Calculated properties

CdBe₃SSe₃ (R3m, rhombohedral) / PET-OMAD-S (machine-learned potential) / G_Hill: 34.62 GPa / Hill Young's modulus EH: 89.55 GPa / C11: 122.1 GPa / C12: 46.37 GPa / C13: 45.49 GPa / C33: 131.5 GPa
ordered AlP₀.₅As₀.₅ (P3m1, trigonal) / LDA / G_Hill: 42.23 GPa / Hill Young's modulus EH: 108.2 GPa / C11: 144.7 GPa / C12: 57.72 GPa / C13: 42.16 GPa
SnSi3O8 (C2) / rigid-ion Morse (force field) / G_Hill: 21.68 GPa / Hill Young's modulus EH: 37.71 GPa / Voigt-Reuss-Hill Poisson ratio ν_VRH: -0.130 / vL (polycrystal): 3.541 km s⁻¹ / polycrystalline transverse sound velocity: 2.644 km s⁻¹ / Debye temperature derived from elastic moduli: 344.8 K
Pb4C3Ge (P-4m2) / PET-OMat-S (machine-learned potential) / G_Hill: 30.08 GPa / Hill Young's modulus EH: 77.93 GPa / C11: 109.9 GPa / C12: 33.41 GPa / C13: 49.79 GPa / C33: 86.36 GPa
B2 IrGa / r2SCAN (remark: doubtful: differences from other cells or methods may come from unequal k-meshes, smearings or other settings) / G_Hill: 52.17 GPa / Hill Young's modulus EH: 146.0 GPa / C11: 303.4 GPa / C12: 212.1 GPa / C44: 57.03 GPa / Voigt-Reuss-Hill Poisson ratio ν_VRH: 0.400
BaK₂S₂ (P3̄m1, trigonal) / PET-OMAD-S+D3(BJ) (machine-learned potential) / G_Hill: 13.06 GPa / Hill Young's modulus EH: 34.40 GPa / C11: 50.41 GPa / C12: 22.85 GPa / C13: 25.58 GPa / C33: 36.07 GPa
Nb₂PtNiSi₂ (P2₁/m, monoclinic) / SevenNet-l3i5 (machine-learned potential) / G_Hill: 68.33 GPa / Hill Young's modulus EH: 184.3 GPa
HfWO5 (Pm) / PET-OMat-S (machine-learned potential) / G_Hill: 61.25 GPa / Hill Young's modulus EH: 156.4 GPa / Voigt-Reuss-Hill Poisson ratio ν_VRH: 0.277 / vL (polycrystal): 5.196 km s⁻¹ / polycrystalline transverse sound velocity: 2.888 km s⁻¹ / Debye temperature derived from elastic moduli: 394.6 K
NaYS2 (R-3m) / PBE / G_Hill: 29.50 GPa / Hill Young's modulus EH: 72.85 GPa / C11: 105.1 GPa / C12: 27.70 GPa / C13: 22.57 GPa
cubic BaF₂ (Fm3̄m, cubic) / PBE / G_Hill: 23.77 GPa / Hill Young's modulus EH: 62.16 GPa / C11: 86.60 GPa / C12: 37.38 GPa / C44: 23.23 GPa [expt.: shear modulus = 25.5 GPa (298 K, Hill average of single-crystal elastic constants, ultrasonic), Young's modulus = 65.6 GPa (295 K, Hill average of single-crystal elastic constants), C11 = 91.99 GPa (single crystal, 298 K), C12 = 41 GPa (frankdicksonite, single crystal, 298 K), C44 = 24.95 GPa (fluorite, single crystal, 295 K, adiabatic)]
Ga₃AlP₂Sb₂ (P3m1, trigonal) / PET-MAD-S 1.6 (machine-learned potential) / G_Hill: 36.72 GPa / Hill Young's modulus EH: 92.21 GPa / C11: 113.0 GPa / C12: 41.09 GPa / C13: 29.62 GPa / C33: 140.1 GPa
ordered GaAs₀.₅Sb₀.₅ (P3m1, trigonal), keeping the Al₂AsSb lattice / PBEsol / G_Hill: 33.06 GPa / Hill Young's modulus EH: 82.35 GPa / C11: 100.5 GPa / C12: 35.73 GPa / C13: 22.60 GPa / C33: 123.0 GPa